Within revPBE, neutral V_F (site 1 of 3) in indium(I) tetrafluoroborate (InBF4) in Pnma, no. 62 (24-atom supercell) is found to have a net spin moment of the cell of 1 μB and a largest spin moment on one atom of 0.103 μB. Within PBE+D3(BJ), the (11-20) surface plane of Al3GaO6 in R-3, no. 148 (7.3-Å-thick slab) (remark: doubtful: it includes the strain energy of another functional's geometry) is found to have a surface energy of 2.1 J/m². Within r²SCAN, neutral V_Ga in GaZnPS in R3m, no. 160 (28-atom supercell) is found to have a net spin moment of the cell of 3.001 μB and a largest spin moment on one atom of 0.357 μB. The (100) surface plane of Al2InP3 in I-4m2, no. 119 (4.0-Å-thick slab) was studied in GGA-PBEsol, where its ionization potential equals 5.7 eV. Neutral V_O (site 3 of 4) in Zn5MgO6 in R3, no. 146 (vs. pure elements, 24 atoms/cell) was studied in PBE+D3 (remark: doubtful: it includes the strain energy of another functional's geometry), where its formation energy equals 3.8 eV. Within PET-OMat-S (machine-learned potential), a neutral Co-on-Fe antisite (next to 4 B, 4 Co and 7 Fe) in Fe3CoB2 in Fmm2 (36-atom cell, from the pure elements) is found to have a formation energy of 0.1 eV. Within vdW-DF2, the (010) surface plane of NiCoGeSi in Pmc21, no. 26 (11.7-Å-thick slab) is found to have a work function of 4.2 eV. Within GGA-PBE, TiHfPb2O6 in Amm2, no. 38 is found to have a density of 8.793 g/cm³, a mean distance to the nearest neighbour of 2.046 Å and a mean distance from Hf to its 5 nearest neighbours of 2.053 Å. Within r2SCAN+D4, the (100) surface of In2GaSb3 in I-4m2 (9.0 Å film) is found to have an electron affinity of 4.0 eV. Measurements on Sr (α (A1), Fm-3m) find a shear modulus of 6.03 GPa (298 K) and a Young's modulus of 15.7 GPa (298 K). Sr in Im-3m was studied in GGA-PBEsol, where its density of states within about 0.4 eV of the Fermi level equals 1.284 states/eV per atom, its shear modulus (Hill average) equals 7.17 GPa, its Young's modulus (Hill average) equals 18.16 GPa, its elastic constant C11 equals 15.54 GPa, its elastic constant C12 equals 11.69 GPa and its elastic constant C44 equals 15.82 GPa. BiSbS2I2 in Pmn21, no. 31 was studied in GLLB-SC, where its calculated band gap equals 2.7 eV. The (111) surface plane of fcc copper (12.6-Å-thick slab) was studied in GGA-PBE, where its density of states within about 0.2 eV of the Fermi level equals 0.321 states/eV per atom.